* orthorhombic MnCo₃Zn in Cmcm: r2SCAN (remark: metallic, and in good metals electrons carry most of the heat) K/G 2.00, speed of sound (longitudinal) 5.62 km/s, transverse acoustic velocity 3.08 km/s, average elastic wave velocity vm 3.43 km/s, characteristic Debye temperature Θ 450 K, minimum lattice contribution to the thermal conductivity 1.3 W/(m K)
* Sr5Pd2In in I4/mcm: r2SCAN (remark: metallic, and in good metals electrons carry most of the heat) K/G 1.92, speed of sound (longitudinal) 3.28 km/s, transverse acoustic velocity 1.82 km/s, average elastic wave velocity vm 2.02 km/s, characteristic Debye temperature Θ 186 K, minimum lattice contribution to the thermal conductivity 0.37 W/(m K)
* rhombohedral Ca₂Pd₂Zn₁₅ in R3̄m: r2SCAN (remark: metallic, and in good metals electrons carry most of the heat) K/G 1.97, speed of sound (longitudinal) 4.53 km/s, transverse acoustic velocity 2.49 km/s, average elastic wave velocity vm 2.78 km/s, characteristic Debye temperature Θ 330 K, minimum lattice contribution to the thermal conductivity 0.84 W/(m K)
* hexagonal PdAuGa in P6̄2m: r2SCAN (remark: metallic, and in good metals electrons carry most of the heat) K/G 3.81, speed of sound (longitudinal) 3.90 km/s, transverse acoustic velocity 1.72 km/s, average elastic wave velocity vm 1.94 km/s, characteristic Debye temperature Θ 231 K, minimum lattice contribution to the thermal conductivity 0.65 W/(m K)
* tetragonal V₃CoNi₄ in I4/mmm: r2SCAN (remark: metallic, and in good metals electrons carry most of the heat) K/G 2.19, speed of sound (longitudinal) 6.57 km/s, transverse acoustic velocity 3.50 km/s, average elastic wave velocity vm 3.91 km/s, characteristic Debye temperature Θ 519 K, minimum lattice contribution to the thermal conductivity 1.5 W/(m K)
* monoclinic Ca₂Au₂Al₃ in C2/m: r2SCAN (remark: metallic, and in good metals electrons carry most of the heat) K/G 1.83, speed of sound (longitudinal) 4.30 km/s, transverse acoustic velocity 2.42 km/s, average elastic wave velocity vm 2.69 km/s, characteristic Debye temperature Θ 290 K, minimum lattice contribution to the thermal conductivity 0.67 W/(m K)
* Ba3MnUS6 in R-3c: r2SCAN+rVV10 K/G 1.72, speed of sound (longitudinal) 4.36 km/s, transverse acoustic velocity 2.50 km/s, average elastic wave velocity vm 2.77 km/s, characteristic Debye temperature Θ 279 K, minimum lattice contribution to the thermal conductivity 0.59 W/(m K)
* orthorhombic LaMn₂GeC in Cmcm: r2SCAN (remark: metallic, and in good metals electrons carry most of the heat) K/G 1.40, speed of sound (longitudinal) 5.10 km/s, transverse acoustic velocity 3.09 km/s, average elastic wave velocity vm 3.41 km/s, characteristic Debye temperature Θ 396 K, minimum lattice contribution to the thermal conductivity 0.95 W/(m K)